We ran PBE+D4 on Sr_Cs (10-fold site) in Cs2P3 [No. 69] (x_Sr = 25%) (remark: doubtful: the moment doesn't fit the electron count, so bands are partly filled on this k-mesh) and found that its M_tot per cell is 0.828 μ_B and its highest spin magnetic moment among all atomic sites is 0.154 μ_B. We ran PBE on Ge_Ga in In2GaAlO6 [No. 187] (on 1 of 4 sublattice sites) (remark: doubtful: it includes the strain energy of another functional's geometry) and found that its energy of substitution is 1.79 eV. We ran r2SCAN on GeSiO4 [C2] and found that its electron effective mass m* is 0.61 mₑ. When Cu_Se^× in chalcopyrite copper gallium diselenide [No. 122] (32-atom supercell, referenced to the pure elements) is calculated with PBE, the defect formation enthalpy ΔH_f is 2.79 eV. We ran RPBE on Zn substituting for Ga in GaAl3O6 [R3] (1 in 4) (remark: doubtful: it includes the strain energy of another functional's geometry) and found that its energy of substitution is 2.43 eV. We ran r2SCAN on V_C^× in hafnium indium carbide MAX phase (32 atoms per supercell) and found that its mean outward displacement of first-shell atoms from the defect site is 0.071 Å and its maximum atomic displacement in the host lattice is 0.073 Å. We ran PBE on Cs12BiSb3 [No. 221] and found that its E_form is -0.34 eV/atom. When WTeO6(10-10) surface [No. 148] (slab thickness = 7.3 Å) is calculated with PBE, the electron affinity (EA) is 6.81 eV.